{"formula": "HCN adsorbed on N/Ti-terminated TiN(100)", "xc": "r2SCAN+rVV10//rev-vdW-DF2", "remark": "the same calculation in rev-vdW-DF2 missed its lab check", "surface binding energy of the adsorbate, Eb (negative if bound) [eV]": -0.90, "energy of formation from CH4(g), NH3(g) and H2(g) [eV]": 2.68}